Computed values

Compound; Symmetry; Functional; Result
tetragonal F4 Mn1 Sn1; I41md, no. 109; r2SCAN+U; "electron DOS effective mass 7.0 m_0; effective density of states in the conduction band at 300 K 4.6e+20 per cm³; energy distance to the next-lowest conduction band with the same spin orientation 0.14 eV; effective mass of a hole (m*_h) 4.8 m_0; density of states effective mass of holes 7.5 m_0; effective valence band density of states (300 K) 5.2e+20 per cm³"
trigonal Ag1 Al2 Au2 Y1; P-3m1, no. 164; r²SCAN; "absolute value of eQV_zz/h at the aluminum nucleus 7.57 MHz; Al NQR frequency ν_NQR (highest line) 2.27 MHz"
tetragonal Fe1 Hf2 Ni1; P4/mmm, no. 123; r²SCAN; "main component V_zz of the EFG tensor at Ni -0.40 ×10²¹ V/m²; Ni quadrupolar asymmetry parameter η_Q 0.00; absolute value of eQV_zz/h at the nickel nucleus 1.57 MHz; Ni NQR frequency ν_NQR (highest line) 0.783 MHz"
BiCuF6; Fm-3m; r2SCAN+U; "minimum Cu–F interatomic distance 1.90 Å; minimum Bi–F interatomic distance 2.21 Å"